Calculated properties

thermal ALD, film: NiSi, starting surface: NiSi(111), mixed Ni/Si termination, pulse sequence: Ni(CO)4, SiH3Cl, doses: 10 Pa for 2 s then 100 Pa for 10 s, with 5 s purges | a mean-field microkinetic model on optB88-vdW//rev-vdW-DF2 (worse than guessing on published processes) (remark: this model missed its lab check; growth from the precursor alone may be false; the model has no sink for the precursor's carbon, so any that stays limits growth; no growth of NiSi, with solid C favoured; that may be false, as this functional puts deposition too far uphill; not yet steady) | net Ni growth per cycle (100 °C) 0.00 atoms/nm² | net Si growth per cycle (100 °C) 0.010 atoms/nm² | net Ni growth per cycle (200 °C) 0.0092 atoms/nm² | net Si growth per cycle (200 °C) 0.00 atoms/nm²